Computed values

1. AuRh₃Y₂ in R3̄m, Ni incorporated on the Au sublattice, 1 in every 4 substituted: r2SCAN+rVV10 DOS near E_F (about ±0.4 eV) 0.724 states/eV per atom
2. AgZn₄ in C2/m: vdW-DF-cx DOS near E_F (about ±0.2 eV) 0.282 states/eV per atom
3. BaCl₂H₂O₇ in C2/c, Br incorporated on the Cl sublattice, 1 in every 4 substituted: HSE06 hybrid DFT theoretical largest E_g near the Fermi energy 6.500 eV, theoretical E_LUMO − E_HOMO 6.500 eV
4. (101̄1)-oriented AlB2-type magnesium diboride surface, 12.7 Å slab: HSE06 hybrid DFT theoretical band gap 0.00 eV [expt.: bulk MgB2 (P6/mmm): band gap = 0 eV (a metal, no gap)]
5. Ge₆Si₅Sn in P2, neutral Si self-interstitial, 24-atom simulation cell, with respect to the elemental phases: DFT (PBEsol) formation energy 3.13 eV
6. beta-molybdenum disilicide in P6₂22, Be incorporated on the Si sublattice, 1 in every 18 substituted: r2SCAN+D3(BJ)-ATM energy of substitution 0.05 eV
7. Al₂GaInN₄ in Amm2, neutral missing Ga atom, 32-atom simulation cell: B3LYP total magnetic moment per cell 3 μB, largest atomic spin magnetic moment 0.529 μB
8. SbBO3 in P-1, sheet, 1 layer: HSE03 electron affinity χ 2.16 eV